{"formula": "HfTi9Ge6", "sg": "P312", "case": "C substituting for Ge, 1 in 12", "xc": "DFT (PBEsol)", "density of states within about 0.4 eV of the Fermi energy [states/eV per atom]": 0.733}
{"formula": "CdI2-type nickel dioxide", "xc": "r2SCAN+D3(BJ)", "a [Å]": 2.773}
{"formula": "Ba₂Zn₆Sn₃", "sg": "P31m", "case": "substitutional cesium impurity at the barium site (Cs(Ba)), substituted fraction x = 1/6", "xc": "r2SCAN+SOC", "remark": "doubtful: it includes the strain energy of another functional's geometry", "substitution energy E_sub [eV]": 1.91}
{"formula": "Cu2P", "sg": "P4/nmm", "case": "(101) surface, 12.2 Å film", "xc": "vdW-DF-C09", "remark": "doubtful: it includes the strain energy of another functional's geometry", "γ_surf [J/m²]": 1.38}
{"formula": "BiTeSe₄", "sg": "P1̄", "case": "ultrathin sheet, 3L", "xc": "rVV10", "work function Φ [eV]": 5.85}
{"formula": "Ba₄SO₃", "sg": "P4̄3m", "xc": "AM05", "electron effective mass m* [m_e]": 0.41}
{"formula": "Sc3Cd2InO8", "sg": "Cm", "xc": "r2SCAN+D3(BJ)", "static dielectric constant κ": 15.2}
{"formula": "niobium monoxide (NbO)", "sg": "Pm3̄m", "case": "substitutional sulfur impurity at the oxygen site (S(O)), substituted fraction x = 1/12", "xc": "DFT (PBEsol)", "density of states within about 0.4 eV of the Fermi energy [states/eV per atom]": 0.418}
{"formula": "Sr3NiAu", "sg": "C2/m", "case": "(110) surface, 12.0 Å film", "xc": "HSE06 hybrid DFT", "density of states within about 0.2 eV of the Fermi energy [states/eV per atom]": 0.635}
{"formula": "MoPt₂", "sg": "Cmcm", "case": "neutral interstitial oxygen (Oᵢ), supercell of 36 atoms", "xc": "HSE06 hybrid DFT", "density of states within about 0.4 eV of the Fermi energy [states/eV per atom]": 0.412}
{"formula": "Y₄PdAg₂Ga", "sg": "R3̄m", "case": "substitutional cadmium impurity at the gallium site (Cd(Ga)), substituted fraction x = 1/4", "xc": "r2SCAN meta-GGA", "density of states within about 0.4 eV of the Fermi energy [states/eV per atom]": 0.618}
{"formula": "Ag2SO3", "sg": "P21/c", "xc": "HSE06 hybrid DFT", "computed band gap [eV]": 3.76, "measured": "optical gap 3.31 eV (powder, UV-vis diffuse reflectance)"}
{"formula": "Ca4Zn3In", "sg": "I4/mmm", "case": "(100) surface, 7.8 Å film", "xc": "HSE06 hybrid DFT", "density of states within about 0.2 eV of the Fermi energy [states/eV per atom]": 0.675}
{"formula": "ordered In₀.₅Ga₀.₅As₀.₃₇₅Sb₀.₆₂₅", "sg": "P1", "case": "neutral missing gallium atom (v(Ga)) (site 3 of 4), 32-atom host supercell, chemical potentials taken from the elemental phases", "xc": "r2SCAN meta-GGA", "remark": "doubtful", "defect formation enthalpy ΔH_f [eV]": 2.48}
{"formula": "Rh₃Ni", "sg": "I4/mmm", "xc": "r2SCAN meta-GGA", "magnetization M [μB per atom]": 0.45}
{"formula": "Co₃Se₄O₁₀Cl₂", "sg": "C2/m", "case": "substitutional copper impurity at the cobalt site (Cu(Co)) (site 2 of 2), substituted fraction x = 1/6", "xc": "DFT (PBEsol)", "total spin magnetic moment of the cell [Bohr magnetons]": 16, "max. atomic spin moment m_s [Bohr magnetons]": 2.560}
{"formula": "LaCrF₆", "sg": "Fm3̄m", "case": "(001) surface, 12.6 Å slab", "xc": "r2SCAN meta-GGA", "γ_surf [J/m²]": 0.57}
{"formula": "HfTi₂Ir₂PdZnIn₂", "sg": "Amm2", "xc": "r2SCAN meta-GGA", "reflectance at 589 nm [%]": 54.73, "RI at 589 nm": 3.572, "extinction coefficient at 589 nm": 3.265, "RI at 193 nm": 1.474, "extinction coefficient at 193 nm": 2.262}
{"formula": "Hf₄TaSe₁₀", "sg": "P3̄m1", "case": "substitutional chlorine impurity at the selenium site (Cl(Se)) (site 1 of 5), substituted fraction x = 1/40", "xc": "r2SCAN+D3(BJ)", "a [Å]": 3.692, "cell parameter along the c axis [Å]": 31.07, "⟨d⟩ from the doped site to its 3 NNs [Å]": 2.657, "relative change in volume per atom [%]": -0.449}
{"formula": "ordered Mg₀.₅Zn₀.₅S₀.₂₅Te₀.₇₅", "sg": "Pm", "case": "neutral missing tellurium atom (v(Te)) (site 2 of 3), 32-atom host supercell, chemical potentials taken from the elemental phases", "xc": "PBEsol+D3(BJ)", "remark": "doubtful: it includes the strain energy of another functional's geometry", "defect formation enthalpy ΔH_f [eV]": 3.39}
{"formula": "Al₃PAs₂", "sg": "P6₃mc", "case": "(101̄0) surface, 10.3 Å slab", "xc": "HSE06 hybrid DFT", "ionization energy [eV]": 5.84}
{"formula": "ZnTiN2", "sg": "Pna21", "case": "(010) surface, 9.7 Å film", "xc": "DFT-LDA", "computed band gap [eV]": 1.82}
{"formula": "In₂HfO₅", "sg": "Cmcm", "case": "(001) surface, 16.1 Å slab", "xc": "DFT (PBEsol)", "EA [eV]": 4.04}
{"formula": "Hf₆PtBi", "sg": "Pm3̄", "case": "substitutional zinc impurity at the platinum site (Zn(Pt)), substituted fraction x = 1/4", "xc": "r2SCAN+rVV10", "density of states within about 0.4 eV of the Fermi energy [states/eV per atom]": 0.712}